Calculations on the second intermediate in the aqueous cleavage of the Si-Si bond of Si(GeH3)(SiH3)(OH)-SiH3 (a cluster model of SiGe) by F⁻ (3 further explicit waters, etchant at 1 mol/L, associative path; at this point: with the bond broken and a new group on the center) with B3LYP-D4/C-PCM yield a Si–Si(leaving group) distance of 4.121 Å, a length of the new Si-F bond of 1.646 Å and a ∠(new ligand–central atom–leaving group) of 109 °.

Calculations on O vacancy in the vicinity of the a-In3GaZn2O8/a-HfO2 interface (1.2 Å into the amorphous In3GaZn2O8 from interface 1, total charge 0, reaction: the O vacancy + H2 → 2 H on its cations) with r2SCAN+rVV10 (remark: one path at one site in one model; not checked against measurements) yield a forward energy barrier of 1.19 eV, a reverse energy barrier of 1.55 eV and an energy of the final state relative to the initial state of -0.36 eV.

With DLPNO-CCSD(T)/CBS//B3LYP-D4 plus ωB97M-V/SMD solvation, we obtain for the aqueous cleavage of the Si-Si bond of Si(SiH3)F2-SiH3 (a cluster model of silicon) by two HF (3 further explicit waters, etchant at 1 mol/L, its parts already together, associative path) (remark: this method missed its lab check) a ΔG(separated reactants → reactant complex) at 25 °C of 36.7 kJ mol⁻¹, a Gibbs free energy change at 25 °C from the separated reactants to transition state 1 (Si-F bond-forming step) of 40.1 kJ mol⁻¹, a ΔGIM relative to the sum of the isolated reactants (adduct intermediate, T = 25 °C) of 38.3 kJ mol⁻¹, a Gibbs free energy of TS2 (Si–Si cleavage with 3 H transfers) relative to the separated reactants at 25 °C of 104.1 kJ mol⁻¹ and a relative free energy of the product complex (PC) at 25 °C, with the sum of the isolated reactants set to zero of -107.7 kJ mol⁻¹.

With rev-vdW-DF2, we obtain for the elementary step CH3CH* + O* → CH2CH* + OH* on Ni(111) (remark: this method missed its lab check) an E_act vs. separately adsorbed reactants of 1.25 eV.

Calculations on CH adsorbed on Rh(211) precovered with 16.9 O per nm² (1.07 nm² cell) with optB88-vdW//rev-vdW-DF2 (remark: the same calculation in rev-vdW-DF2 missed its lab check on clean surfaces; the surface itself rearranges; an adsorbed state may be short-lived; the layer has a lower arrangement that the search missed; may include a further rebuilding of the surface; the layer is metastable) yield a formation energy relative to CH4(g) and H2(g) of 1.52 eV and a shift in adsorption energy vs. the clean surface (positive if weaker) of 0.87 eV.

Calculations on a Ni_{i} center in monoclinic O2Zr with r2SCAN with HSE06 band edges (remark: a lower state may be missing; a further charge may be stable) yield an upper limit of the stable charge-state range of 3 e and a minimum stable charge q_min of 0.00 e.

With DD-r2SCAN, we obtain for a Cd_{Si} center in alpha-quartz O2Si (No. 154) (net spin moment: 1 μB for charge +1, 0 μB for charge 0) (remark: it has rearranged away from the named sites; the same atoms are lower as another defect) a mass-weighted atomic displacement between the relaxed +1 and 0 charge states of 4.41 amu^½ Å and a largest shift in atomic position between the relaxed +1 and 0 charge states of 0.36 Å.

With CCSD(T)//ωB97X-D3(BJ), we obtain for the gas-phase dissociative electron attachment e⁻ + ReO2F → ReO2 + F⁻ (remark: not checked against measurements; some of this molecule's thresholds have a large triples correction) a thermochemical threshold at 0 K of 2.69 eV.

With r2SCAN with HSE06 band edges, we obtain for Mn on Ge's site in zinc-blende GeSi (F-43m) (with the pure elements as reservoirs) (remark: not checked against measurements) a defect formation energy at mid-gap of 1.80 eV and an equilibrium charge state for a mid-gap Fermi level of 0.00 e.

With PBE0-D3(BJ)//ωB97X-D3(BJ), we obtain for the gas-phase dissociative electron attachment e⁻ + NiF(acac) → NiF + acac⁻ (acac: acetylacetonato) (remark: not checked against measurements) a thermochemical threshold at 0 K of 1.67 eV.

With B2GP-PLYP-D3(BJ)//ωB97X-D3(BJ), we obtain for H-atom loss on electron ionization of gaseous GeHF2 (products: GeF2⁺ + H + 2 e⁻) (remark: not checked against measurements) a thermochemical threshold at 0 K of 12.47 eV.

With rev-vdW-DF2, we obtain for SiH/Cu(111) a Bader charge on the adsorbate (net) of 0.27 e, a change in work function due to adsorption of one adsorbate per 0.9 nm² of -0.14 eV and a highest harmonic wavenumber of the adsorbate of 2086 cm-1.

With r2SCAN, we obtain for an Al_{i} center in zincblende SeZn (No. 216) (remark: this charge state isn't settled) a Bader charge of the Al atom in charge state +3 of 2.30 e.

With PBEsol, we obtain for B2 CaHg (r2SCAN-optimized geometry) a ⟨vF⟩ of 8.77 ×10⁵ m/s.

With PBE0-D3(BJ)/SMD//B3LYP-D4, we obtain for SiO2 etching by aqueous OH⁻ plus N(CH3)4⁺ (cluster Si(OH)2F-OSi(OH)3, Si-O bond broken) (associative mechanism, 3 additional explicit waters, preformed etchant complex at 1 mol/L) (remark: this method missed its lab check) a ΔG(separated reactants → reactant complex) at 25 °C of -51.6 kJ mol⁻¹, an activation free energy ΔG‡ from the isolated reactants to TS1 at 25 °C (H transfer with formation of the Si-O bond) of -10.1 kJ mol⁻¹, a ΔGIM relative to the sum of the isolated reactants (adduct intermediate, T = 25 °C) of -39.8 kJ mol⁻¹, a Gibbs free energy of TS2 (Si–O bond cleavage) relative to the separated reactants at 25 °C of -2.3 kJ mol⁻¹ and a relative free energy of the product complex (PC) at 25 °C, with the sum of the isolated reactants set to zero of -37.1 kJ mol⁻¹.

With r2SCAN, we obtain for an In atom (bonded to 6 O; 2.42 Å from the defect) at interstitial H (charge +1; as a hydroxyl; nearest metals Zn at 2.4 Å, In at 2.4 Å, Zn at 2.5 Å, Zn at 2.7 Å and Zn at 2.7 Å) in amorphous In-Ga-Zn oxide (In:Ga:Zn = 1:3:2) (remark: such values missed their lab check, which had only other elements; a learned potential made the glass) a C_Q (e²qQ/h) of ¹¹⁵In of 267 MHz and a quadrupolar asymmetry of 0.84.

With ωB97M-V//PBE0-D3(BJ), we obtain for the gas-phase reaction Sn(NH2)(NMe2)3 → Sn(NMe2)3 + NH2 (remark: not checked against measurements) a bond dissociation energy at 298 K (as an enthalpy) of 297.1 kJ mol⁻¹, a Gibbs free energy of reaction at 298 K and 1 bar of 250 kJ mol⁻¹, a Gibbs free energy of reaction at 500 K and 1 bar of 218 kJ mol⁻¹ and a Gibbs free energy of reaction at 700 K and 1 bar of 185 kJ mol⁻¹.

Calculations on the gas-phase dissociation ZnMe(Me-amd) → ZnMe + Me-amd (Me-amd: N,N'-dimethylacetamidinato) with B2GP-PLYP-D3(BJ)//ωB97X-D3(BJ) (remark: not checked against measurements) yield a BDE at 0 K of 3.78 eV.

Calculations on an O atom (bonded to 2 In, 1 Ga and 1 Zn; 3.52 Å from the defect) at an O vacancy holding one H (charge -1; as H on metal; the missing O was bonded to 2 In and 2 Zn; nearest metals Zn at 1.6 Å, In at 1.9 Å, Zn at 2.3 Å, In at 2.8 Å and Zn at 3.5 Å) in non-crystalline In–Ga–Zn oxide with [In]:[Ga]:[Zn] = 1:1:2 with HSE06 on r2SCAN geometries (remark: such values missed their lab check; a learned potential made the glass; metals trap two of the electrons, and in HSE06 such forms are almost never as stable as charge +1) yield a ¹⁷O quadrupole coupling C_Q (eQV_zz/h) of 2.25 MHz.

Calculations on an O atom (bonded to 3 In and 1 Zn; 2.61 Å from the defect) at an O vacancy holding one H (charge +1; as H on metal; the missing O was bonded to 4 In; nearest metals In at 2.2 Å, In at 2.3 Å, In at 2.5 Å, In at 2.7 Å and Zn at 2.9 Å) in a-InZnO (In:Zn = 5:1) with r2SCAN (remark: not checked against measurements; a learned potential made the glass; without the cell's charged background, about 0.2 eV higher per unit of positive charge; with the core hole its sign may differ) yield an initial-state O 1s core-level shift (CLS) from the mean O binding energy in the defect-free film of 0.47 eV and a defect-induced initial-state shift in the O 1s binding energy of the same atom of 0.17 eV.

With HSE06, we obtain for In on La's site next to a vacancy of La in hexagonal La2O3 (P-3m1) (in the lowest form on its migration path) (remark: a rival form or path lies close; not checked against measurements) a relaxation volume for q = -3, EF at the VBM of 6.7 Å3 and a trace of the relaxation volume tensor for q = -3, EF at the CBM of 4.2 Å3.

Calculations on the model's 36 Si atoms bonded to two Ge and two Si in the Si0.5Ge0.5 in a stack of SiO2 on the (001) surface of Si0.5Ge0.5 constrained in plane to the silicon lattice with PBEsol on HSE06 geometries (remark: atoms' shifts narrowly missed their lab check; one small model of the interface; the alloy is an ordered stand-in; the frozen core made Si's shifts 12% too large in test molecules) yield a mean initial-state Si 2p binding energy shift relative to the average in the Si0.5Ge0.5 interior of 0.00 eV, a min ΔEB(Si 2p, initial state) relative to the Si0.5Ge0.5 interior mean of -0.22 eV and a highest initial-state contribution to the Si 2p XPS shift from the mean line inside the Si0.5Ge0.5 of 0.17 eV.

With HSE06 on r2SCAN+rVV10 geometries, we obtain for Al0.75Sc0.25N:Y (16.7 cat%), layered hexagonal structure with the layers fixed flat (wz (0001) in-plane lattice, ε∥ = +1%, 1 SQS, Al28Sc12Y8N48) (remark: this method missed its lab check) a computed energy gap (counting any defect levels) of 2.36 eV.

With transition-state theory on optB88-vdW//r2SCAN+rVV10 (no better than guessing on published processes), we obtain for the initial uptake of bis(ethylcyclopentadienyl)ruthenium after the inhibitor butylphosphonic acid (100 Pa; a layer with a one-molecule gap in each cell wherever it stays, which leaves SiOCH with none) on bare Ru(0001) versus methylated amorphous SiO2 (a model of SiOCH), with 2.8 Si-CH3 and 1.4 OH per nm² (precursor at 10 Pa) (remark: r2SCAN+rVV10 missed its lab check on sticking probabilities; first steps on ideal surfaces, not a film's selectivity; one patch of a glass that a learned potential made; the limits are for a further step that takes 1 s or no time; the slab may have a lower form; this approach missed its lab check on selectivity; uptake on Ru(0001) is rough; uptake on SiOCH may be too high) a lower limit of log10 r_uptake(Ru(0001)) − log10 r_uptake(SiOCH) at 150 °C of -3.7 and an upper limit of log10 of the uptake rate on Ru(0001) over that on SiOCH at 150 °C of 0.0.